r2SCAN+rVV10 gives WPtS2Se2 (space group C2/m) a density of states within about 0.2 eV of the Fermi level of 0.422 states/eV per atom.
rev-vdW-DF2 gives GeO (space group Cmc2_1) an energy of formation of -1.16 eV/atom. In experiments on GeO (phase not stated), the formation enthalpy is -262 kJ/mol (298 K).
DFT-PBE gives ZrRuN2 (space group R-3m) a lattice constant a of 3.318 Å, a lattice constant c of 13.46 Å, a density of 8.553 g/cm³, a mean distance to the nearest neighbour of 2.199 Å, a shortest distance from N to its first shell of neighbours of 2.178 Å and a longest distance from N to its first shell of neighbours of 2.265 Å.
LDA+U gives MgSO4 (space group Cmcm) (remark: doubtful) a hole mass (harmonic mean over directions) of 2.071 m_e.